DFT results

| formula | space group | functional | volume [Å³/atom] |
|---|---|---|---|
| MgBeHg4Se6 | P3m1 | DFT-r2SCAN | 27.0 |
| Tl3Zn3Ag2 | R32, no. 155 | DFT-HSE06 | 20.9 |